CoRhSn$_4$ (space group No. 15), Mössbauer hyperfine parameters of 119Sn; DFT-r2SCAN; site-averaged isomer shift δ$_{IS}$ (CaSnO$_3$ or SnO$_2$ reference): 2.22 mm/s
Ti3Rh12Sn (space group P4/mmm); DFT-r2SCAN; 5p-projected electron count per Sn site in the occupied bands: 2.5; occupied Sn 5p band center relative to the Fermi level: -4.40 eV
Sr$_5$AuZn$_2$ (space group No. 140); DFT-r2SCAN; bare plasma frequency ω$_{pl}$: 2.25 eV; root-mean-square Fermi velocity: 2.88 ×10⁵ m/s; ρλ: 30.8 ×10⁻¹⁶ Ω m²; ω$_p$,min: 1.82 eV; largest principal plasma frequency: 2.43 eV; ρλ product along the best axis: 27.0 ×10⁻¹⁶ Ω m²
Na$_2$BaSi$_4$ (space group No. 46); DFT-r2SCAN; minimum Si–Si interatomic distance: 2.38 Å; distance between the nearest sodium and silicon atoms: 2.90 Å; distance between the nearest barium and silicon atoms: 3.27 Å
ordered BaAs$_{0.5}$P$_{0.5}$ (space group No. 8); r2SCAN+rVV10 shifted to the HSE06 gap; principal refractive index at 589 nm (axis inclined 26° to c): 2.95; b-axis refractive index at 589 nm: 2.94; refractive index at 589 nm in a direction 35° from the a axis: 3.46
LaIrAl$_4$ (space group No. 51); DFT-r2SCAN; calculated band gap including spin-orbit coupling: 0.00 eV
ordered BBr$_{0.5}$Cl$_{2.5}$ (space group No. 6); r2SCAN+rVV10 shifted to the HSE06 gap; photon energy hν at the 1 per micron onset of direct absorption: 5.76 eV; calculated absorption threshold measured from the band-gap energy: 0.39 eV; photon energy hν at the 10 per micron onset of direct absorption: 6.05 eV; optical absorption coefficient for vertical transitions at a wavelength of 589 nm: 0.00 per μm; limiting efficiency of a 0.5-micrometre-thick solar cell based on the direct absorption spectrum: 0.0 %
CaCu3MnRu3O12 (space group R-3); r2SCAN+U; net magnetization: 0.0 μB per atom
BaPd$_2$Cu$_3$ (space group No. 191); DFT-r2SCAN; Fermi-level density of states: 0.29 per eV per atom
AuSnSe$_2$ (space group No. 166); r2SCAN+rVV10; distance between the nearest gold and selenium atoms: 2.38 Å; distance between the nearest tin and selenium atoms: 2.83 Å
MgGa$_2$GeN$_4$ (space group No. 121); DFT-r2SCAN; V$_{zz}$ at the N nucleus: -4.44 ×10²¹ V/m²; (V$_{xx}$ − V$_{yy}$)/V$_{zz}$ at the N site: 0.40; absolute value of eQV_zz/h at the nitrogen nucleus: 2.20 MHz; highest N NQR frequency: 1.87 MHz
ZrMn2Ni9 (space group P4/mmm); DFT-r2SCAN; formation energy per atom: -0.2 eV/atom